c-Hf3N4, uniaxially strained by +3% along [110]
functional: HISS
softest optical mode frequency at q = 0 (negative if unstable): 89.44 cm-1

GaNbHf2 (P4/mmm, no. 123)
functional: GGA-PBEsol
average volume per atom: 18.6 Å^3/atom

InAgMg2Se4 (I-42m, no. 121)
functional: EV93
average ε_∞: 5.486
n_avg (long-wavelength limit, mean over directions): 2.342

Ag2MgGeS4 (I-42m, no. 121)
functional: GGA-PBEsol
harmonic mean of the directional hole effective masses: 0.376 m_0
isotropic shear modulus μ (Hill approximation): 17.11 GPa
VRH Young's modulus: 47.18 GPa
C11: 78.17 GPa
C12: 58.85 GPa

Zn4Al (C2/m)
functional: HSE
average volume per atom: 15.6 Å^3/atom

HgTe (F-43m), +1.5% biaxial strain in the (110) plane, other dimensions held
functional: r2SCAN+D3(BJ)+SOC
energy difference ΔE with respect to the unstrained lattice: 4.600 meV per atom
average in-plane normal stress (+ tensile, − compressive): 1.377 GPa

Cu4Ca2SeS3 (Cm, no. 8)
functional: HISS
calculated energy band gap: 2.77 eV

Mg3Rh2CuIn3 (P-62m)
functional: MS2
formation energy from the elements: -0.30 eV atom⁻¹